With r²SCAN, we obtain for monoclinic SrCaPb2TeSeS2 [Pm] a hole conductivity effective mass (directional harmonic mean) of 0.406 mₑ, a maximum zone-centre phonon frequency ω_max of the modelled cell of 214.4 cm-1 and a formation energy referenced to the Pm phases of SrCaPb2TeS3 and SrCaPb2TeSe3 of -9.064 meV/atom.